[SevenNet-0+D3(BJ) (machine-learned potential)] RbIO₃ in R3m: formation energy = -1.18 eV atom⁻¹
[DFT (PBEsol)] Pb2SSe in R-3m: formation energy = -0.55 eV atom⁻¹
[PET-OMat-S (machine-learned potential)] HfPd₅ in Cmmm: formation energy = -0.64 eV atom⁻¹
[r²SCAN+rVV10] ScHfZnCd in P4mm: formation energy = -0.23 eV atom⁻¹
[rev-vdW-DF2] BaMg₂Au₂ in I4/mmm (remark: doubtful: it includes the strain energy of another functional's geometry): formation energy = -0.63 eV atom⁻¹
[vdW-DF] NbMoAgAl5 in Pmm2 (remark: doubtful: it includes the strain energy of another functional's geometry): formation energy = -0.23 eV atom⁻¹
[MS0] LaYO₄ in P1: formation energy = -3.14 eV atom⁻¹
[DFT (LDA)] HfMoVN₃ in Imm2 (remark: doubtful: it includes the strain energy of another functional's geometry): formation energy = -1.57 eV atom⁻¹